{"formula": "Al-Ir compound Al3Ir", "sg": "P6_3/mmc, #194", "case": "freestanding 1.07-nm-thick (11-20)-oriented thin film, 5 atomic layers, 300 K, current along [1-100]", "xc": "RPBE on rescaled r2SCAN geometries", "remark": "not checked against measurements", "ballistic conductance per unit width at E − EF = -0.2 eV [G₀/nm]": 6.78, "ballistic conductance per unit width at E − EF = -0.1 eV [G₀/nm]": 6.71, "ballistic conductance per unit width at E − EF = +0.1 eV [G₀/nm]": 5.49, "ballistic conductance per unit width at E − EF = +0.2 eV [G₀/nm]": 5.30}
{"formula": "clean, distorted cubic TaN(100) surface", "case": "C atom (bonded to 3 H and C; one of 2 alike) of intact adsorbed ZnEt2, coverage 0.65 per nm²", "xc": "r2SCAN on r2SCAN+rVV10 geometries", "remark": "the thin slab distorts; the surface is metastable, as it has a lower form", "Bader atomic charge q(C) in the electronic ground state [e]": 0.03, "final-state Bader charge of C, including the core-hole charge [e]": -1.11, "adsorbate Bader electron gain in the core-hole state (overstates charge transfer)": 0.45, "difference between the highest and lowest initial-state C 1s shifts of like atoms [eV]": 0.06}
{"formula": "B4 zinc(II) oxide", "case": "complex formed by magnesium replacing zinc and an oxygen monovacancy, net spin 1 μB at charge +1 and 0 μB at charge 0", "xc": "DD-r2SCAN", "remark": "one charge is never the lowest (negative U); the pair isn't bound at some charges; from an extrapolated curve; such barriers missed their lab check, and real ones can be far lower", "classical barrier for electron capture at charge state +1 (configuration-coordinate diagram) [eV]": 0.01}
{"formula": "diamond cubic silicon", "sg": "Fd-3m, #227", "case": "complex formed by substitutional platinum and substitutional tellurium, in its lowest form at each charge", "xc": "DD-r2SCAN", "defect relaxation volume in charge state +1 at EF = E_VBM [Å^3]": 11.5, "relaxation volume in charge state +1 with the Fermi level at the conduction band minimum [Å^3]": 8.8, "minimum dE_f/dε over defect orientations for biaxial tensile strain in the (001) plane, q = +1, EF at the VBM [meV/%]": -137, "maximum dE_f/dε over defect orientations for biaxial tensile strain in the (001) plane, q = +1, EF at the VBM [meV/%]": -66, "strain sensitivity of the defect formation energy under [110] uniaxial tensile stress, signed minimum over orientations (q = +1, Fermi level at VBM) [meV/%]": -88, "strain coefficient of the formation energy (tension positive) for uniaxial loading along [110] with free lateral relaxation, most positive over orientations, charge +1, Fermi level at EV [meV/%]": 26}
{"formula": "interstitial Ni in amorphous MgAl2O4", "case": "charge -1, mean over cells' lowest sites", "xc": "r²SCAN", "remark": "this method missed its lab check; a learned potential made the glass", "nearest-neighbor distance of Ni [Å]": 2.09}
{"formula": "interstitial Bi in amorphous Ru70Ta30", "case": "relaxed from the largest voids, mean over sites", "xc": "r²SCAN", "remark": "this method missed its lab check; a learned potential made the glass; single hops understate the barrier to diffusion", "migration barrier of the lowest-energy single hop, relative to its starting site [eV]": 1.66}
{"formula": "ZB gallium(III) arsenide", "case": "complex formed by copper replacing gallium and silicon replacing arsenic, in its lowest form at each charge", "xc": "r²SCAN", "remark": "the pair may not be bound", "defect relaxation volume in charge state -2 at EF = E_VBM [Å^3]": -5.6, "relaxation volume in charge state -2 with the Fermi level at the conduction band minimum [Å^3]": -41.1, "slope of defect formation energy vs. (001) biaxial tensile strain, charge state -2, Fermi level at VBM [meV/%]": 29, "strain sensitivity of the defect formation energy under [110] uniaxial tensile stress, signed minimum over orientations (q = -2, Fermi level at VBM) [meV/%]": -9, "strain coefficient of the formation energy (tension positive) for uniaxial loading along [110] with free lateral relaxation, most positive over orientations, charge -2, Fermi level at EV [meV/%]": 37}
{"formula": "V_O + H near the interface of m-HfO2(001) on amorphous SiO2", "case": "2.0 Å into the amorphous SiO2 from interface 1", "xc": "HISS", "remark": "one site in one model; one charge is only metastable; includes a wider rearrangement of the stack; the same calculation in HSE06 missed its lab check", "(+1/0) charge transition level above the VBM of monoclinic HfO2 [eV]": 7.24}
{"formula": "reaction Al(N(CH3)2)3* → Al(N(CH3)2)2* + N(CH3)2* on Al-terminated θ-CuAl2(001) precovered with 6.6 I per nm²", "case": "1.83 nm² cell", "xc": "optB88-vdW//rev-vdW-DF2", "remark": "the same calculation in rev-vdW-DF2 missed its lab check on clean surfaces' barriers; the surface itself rearranges; only an estimate, as no saddle converged; it binds differently on the clean surface; further bonds break past the saddle", "ΔΔE_TS (covered − clean, each vs. gas phase) [eV]": 5.02}
{"formula": "amorphous In-Zn oxide (In:Zn = 2:1)", "case": "Zn atom (neighbours O at 1.94, 1.96, 2.06 and 2.10 Å; nearest metal Zn at 2.93 Å; 3.77 Å from the defect) at interstitial H (charge +1; as a hydroxyl; nearest metals Zn at 2.4 Å, In at 2.5 Å, Zn at 2.5 Å, In at 2.9 Å and Zn at 3.1 Å)", "xc": "LAK on r2SCAN geometries", "remark": "such values missed their lab check; a learned potential made the glass", "zinc-67 quadrupolar coupling C_Q [MHz]": 34.0, "electric-field-gradient (EFG) asymmetry η": 0.51}
{"formula": "(111) face of bare iridium", "case": "ordered monolayer of the phosphonic acid C7H9O3P (R-PO(OH)2 → RPO3H* + ½ H2, R = benzyl)", "xc": "rev-vdW-DF2", "remark": "this kind of calculation missed its lab check", "most stable coverage by energy per molecule (among 3.93, 4.49 and 5.24) [molecules/nm²]": 3.93}
{"formula": "amorphous In-Zn oxide (In:Zn = 5:1)", "case": "O atom (neighbours In at 2.05 Å (which has 4 O), In at 2.15 Å (5 O), In at 2.25 Å (5 O), In at 2.38 Å (6 O); 2.63 Å from the defect) at an O vacancy (charge +2; the missing O was bonded to 2 In and 2 Zn; nearest metals Zn at 2.3 Å, In at 2.4 Å, In at 2.4 Å, Zn at 2.7 Å and In at 3.8 Å)", "xc": "r²SCAN", "remark": "such values missed their lab check; a learned potential made the glass", "¹⁷O quadrupolar coupling constant C_Q [MHz]": -1.77, "electric-field-gradient (EFG) asymmetry η": 0.66}
{"formula": "thermal ALD cycle Ru(dmbd)(CO)3 / purge / O3 / purge for Ru on Ru(10-15)", "case": "doses: 10 Pa for 2 s then 100 Pa for 10 s, with 5 s purges, dmbd: 2,3-dimethylbutadiene", "xc": "a mean-field microkinetic model on r2SCAN+rVV10//rev-vdW-DF2 (worse than guessing on published processes)", "remark": "this model missed its lab check; every site acts as a step edge in the model; the precursor already loosens a ligand as it lands; the model has no sink for the precursor's carbon, so any that stays limits growth; saturation is unsure, as dense layers rebuild the surface; no growth of Ru, with solid RuO2 favoured; that may be false, as this functional puts deposition too far uphill", "net areal density of Ru atoms added per cycle at 100 °C [atoms/nm²]": 0.00}
{"formula": "cyclo[C(CH3)(SiH3)CHCHCHCH] adsorbed on Si-terminated ZrSi2(021) (axes c < a < b)", "xc": "optB88-vdW//rev-vdW-DF2", "remark": "the same calculation in rev-vdW-DF2 missed its lab check on binding energies", "ΔG of adsorption at 200 °C and a pressure of 10 Pa, harmonic adsorbate model [eV]": 0.28, "ΔG of adsorption at 300 °C and a pressure of 10 Pa, harmonic adsorbate model [eV]": 0.60, "ΔG of adsorption at 400 °C and a pressure of 10 Pa, harmonic adsorbate model [eV]": 0.91}
{"formula": "RhH(PF3)4 + HCl → RhCl(PF3)4 + H2 (gas-phase protonolysis)", "xc": "ωB97X-D3(BJ)", "distance between the newly bonded Rh and Cl atoms in the first product [Å]": 2.37, "Rh–Cl Mayer bond order in the first product (new bond)": 0.80, "Rh Hirshfeld charge (first product) [e]": 0.02, "d(H–H) of the new bond in the second product [Å]": 0.76, "MBO of the newly formed H–H bond in the second product": 1.00}
{"formula": "rock salt GaN with Be on 12.5% of the cation sites and Ti on 12.5% of the cation sites", "case": "stress-free, one quasi-random Ga36Be6Ti6N48 cell", "xc": "r²SCAN", "remark": "not checked against measurements", "unit-cell parameter a [Å]": 4.222}
{"formula": "zinc-blende ZnSe", "sg": "F-43m", "case": "As on Se's site, in its lowest form at each charge", "xc": "HSE", "remark": "the spin is unsure; not checked against measurements", "defect relaxation volume in charge state +1 at EF = E_VBM [Å^3]": 19.9, "relaxation volume in charge state +1 with the Fermi level at the conduction band minimum [Å^3]": 31.5, "minimum dE_f/dε over defect orientations for biaxial tensile strain in the (001) plane, q = +1, EF at the VBM [meV/%]": -105, "maximum dE_f/dε over defect orientations for biaxial tensile strain in the (001) plane, q = +1, EF at the VBM [meV/%]": 12, "strain sensitivity of the defect formation energy under [110] uniaxial tensile stress, signed minimum over orientations (q = +1, Fermi level at VBM) [meV/%]": -54, "strain coefficient of the formation energy (tension positive) for uniaxial loading along [110] with free lateral relaxation, most positive over orientations, charge +1, Fermi level at EV [meV/%]": 35}
{"formula": "N vacancy near the interface of Si3N4 on polar GaN surfaces", "case": "6.0 Å into the GaN from interface 2, the N face, (000-1), of GaN against Si3N4, at a site bonded to 4 Ga", "xc": "HSE", "remark": "one site in one model", "highest Hirshfeld atomic spin density, on Ga, q = 0 [Bohr magnetons]": 0.17}
{"formula": "additional Cl atom in a-W64B20N16", "case": "mean over cells, without zero-point energy", "xc": "RPBE on rescaled r2SCAN geometries", "remark": "not checked against measurements; a most stable site has a host atom moved to another place, and a lower one may have been missed; a learned potential made the glass", "dissolution energy per atom from gaseous Cl2 at the most stable site [eV]": 1.23}
{"formula": "non-crystalline In-Ga oxide of metal composition In:Ga = 3:1", "case": "O atom (bonded to 3 In and 1 Ga; 3.00 Å from the defect) at an O vacancy with one H 2.6 Å away (charge -1; as H on metal; the missing O was bonded to 3 In; the metals nearest to the vacant site are In at 1.6 Å, In at 2.2 Å, In at 2.5 Å, In at 2.8 Å and Ga at 3.0 Å)", "xc": "r²SCAN", "remark": "such values missed their lab check; a learned potential made the glass; it may ionize in a larger cell; metals trap two of the electrons, and in HSE06 such forms are almost never as stable as charge +1", "¹⁷O quadrupolar coupling constant C_Q [MHz]": 2.23, "electric-field-gradient (EFG) asymmetry η": 0.77}
{"formula": "diamond(111), with one H on each top C atom, after adsorbing 1.1 O per nm²", "case": "0.88 nm² cell", "xc": "r2SCAN+rVV10", "remark": "from a provisional projection", "O–C ICOHP averaged over added O coordinated to 1 C and 1 H [eV]": -11.43, "mean ICOBI(O–C) bond order, added O bonded to 1 C and 1 H": 0.93, "avg. O–H ICOHP, added O bonded to 1 C and 1 H [eV]": -9.57, "mean ICOBI(O–H) bond order, added O bonded to 1 C and 1 H": 0.82}
{"formula": "Cu on Rh(111)-supported pseudomorphic bilayer Co (one adatom)", "xc": "transition-state theory on PBEsol", "remark": "not checked against measurements; the adatom is metastable, as it's lower once it enters or rearranges the surface; the added element's arrangement is assumed; only a scale, as the barrier is under 3 kT", "single-path hopping rate in the most favorable direction at 100 °C [s⁻¹]": 2e+11, "single-path hopping rate in the most favorable direction at 250 °C [s⁻¹]": 4e+11, "single-path hopping rate in the most favorable direction at 400 °C [s⁻¹]": 5.9e+11}
{"formula": "a bilayer of HfSSe (Se-Hf-S from the bottom) on GaSe in AbbA BcA stacking", "case": "sites lettered from the bottom, anions in capitals, strained to a common lattice", "xc": "optB86b-vdW", "remark": "not checked against measurements", "E_VBM − E_vac (top side) [eV]": -5.897, "conduction band minimum relative to the top vacuum level [eV]": -5.110}
{"formula": "hydroxylated (001) surface of anatase TiO2, bearing 4.7 terminal OH groups per square nanometre", "case": "reaction O-H* + Ti(OEt)4 → O-Ti(OEt)3* + EtOH (first ligand exchange), 1.28 nm² cell", "xc": "ωB97M-V//r2SCAN+rVV10", "remark": "not checked against measurements; the path is probably at a poor site", "ΔE_rxn from the separated reactants to the adsorbed products, prior to desorption [eV]": -1.58}
{"formula": "antipolar orthorhombic (Pbca) Hf0.5Zr0.5O2 with Sr on 6.25% of the cation sites and compensating vacancies on 3.12% of the O sites", "case": "clamped to the polar phase's (111) plane at 0% biaxial strain, in its own lowest orientation, one quasi-random Hf15Zr15Sr2O62 cell", "xc": "r2SCAN+rVV10", "remark": "not checked against measurements", "shortest lattice parameter of the pseudocubic cell [Å]": 5.024, "length of the middle pseudocubic axis [Å]": 5.117, "max(apc, bpc, cpc) [Å]": 5.272}
{"formula": "clean AlN(10-10) surface", "case": "reacted GaEt3 (split into C4H10Ga (on Al and N) and C2H5 (on Al)), coverage 1.08 per nm²", "xc": "r2SCAN on r2SCAN+rVV10 geometries", "remark": "other products may be lower", "vacuum-level shift upon adsorption (vs. the adsorbate-free surface) [eV]": -0.62}
{"formula": "gaseous RhOCl2", "case": "name: dichlorooxorhodium", "xc": "binary-encounter-Bethe (BEB) theory on G0W0 levels//ωB97X-D3(BJ)", "remark": "not checked against measurements", "total electron-impact ionization cross section Q_ion(100 eV) [Å²]": 12.9, "total electron-impact ionization cross section Q_ion(200 eV) [Å²]": 10.5, "total electron-impact ionization cross section Q_ion(500 eV) [Å²]": 6.30, "total electron-impact ionization cross section Q_ion(1000 eV) [Å²]": 3.85}
{"formula": "beta-silicon nitride", "sg": "P6_3/m, #176", "case": "osmium replacing silicon, charge -1, spin 1/2, about Cs symmetry", "xc": "PBEsol on HSE06 geometries", "total net spin on nitrogen atoms [electrons]": 0.32, "total net spin on osmium atoms [electrons]": 0.59, "total net spin on silicon atoms [electrons]": 0.09}
{"formula": "amorphous In-Ga-Zn-O (In:Ga:Zn = 2:3:1)", "case": "H on metal at interstitial H (charge -1)", "xc": "LAK on r2SCAN geometries", "remark": "such values missed their lab check, which had only other elements; a learned potential made the glass; some sites aren't minima in HSE06; some sites include a lasting rearrangement of the glass; most sites probably have a lower form", "unsigned quadrupolar coupling C_Q of the ²H nucleus, average of 32 sites [MHz]": 0.064, "min abs(C_Q) for ²H over 32 sites [MHz]": 0.029, "²H quadrupole coupling e²qQ/h (C_Q), largest magnitude among 32 sites [MHz]": 0.100, "1σ spread in the magnitude of C_Q(²H) across 32 sites [MHz]": 0.019, "average of abs(C_Q) for hydrogen-2 over the 3 sites where it is bound to 1 Ga [MHz]": 0.083, "average absolute quadrupolar coupling constant C_Q of H-2, 5 sites bonded to 1 Ga and 1 Zn [MHz]": 0.077}
{"formula": "hafnium dioxide", "sg": "Pca2_1, #29", "case": "complex formed by nitrogen replacing oxygen and strontium replacing hafnium, charge 0, spin 1/2, on the O site with 3 Hf at a mean 2.10 Å, about C1 symmetry, nucleus: O with 1 N at 1.38 Å and 4 Hf at 2.25 to 2.66 Å, 1.38 Å from the atom with the most spin", "xc": "DD-PBE0 on HSE06 geometries", "remark": "the electron may be partly the host's own", "isotropic part of the ¹⁷O hyperfine tensor [MHz]": -13.1, "anisotropic ¹⁷O hyperfine coupling constant b (A∥ = a + 2b) [MHz]": -26.7, "nuclear quadrupole coupling constant of ¹⁷O [MHz]": -11.7, "∫(ρ↑ − ρ↓) dV over the atom's Voronoi cell [electrons]": 0.146}
{"formula": "wurtzite gallium(III) nitride", "case": "lithium replacing gallium, neutral, 2 unpaired electrons, averaged over directions", "xc": "r2SCAN + T-matrix and Boltzmann transport", "remark": "this method missed its lab check; leaves out scattering by the defect's spin or reorientation; the change in the bonds probably reaches beyond the atoms calculated; sensitive to a small gap between the defect's levels", "critical defect concentration for a 10% drop in κL at room temperature [cm⁻³]": 3.5e+18, "critical defect concentration for a 50% drop in κL at room temperature [cm⁻³]": 5e+19}
{"formula": "a Si vacancy near the interface of Si3N4 on Si(001)", "case": "5.4 Å into the Si from interface 1, at a site bonded to 4 Si, Fermi level at the VBM of Si, against Si", "xc": "r²SCAN", "remark": "one site in one model; not checked against measurements", "E_f (q = +2) [eV]": 3.68, "E_f (q = +1) [eV]": 3.38, "E_f (q = 0) [eV]": 3.17, "E_f (q = -1) [eV]": 3.86, "E_f (q = -2) [eV]": 4.75}